ordered BeTe$_{0.25}$S$_{0.75}$ in Pmn2$_1$, no. 31 by DFT (r2SCAN) => compression modulus 84 GPa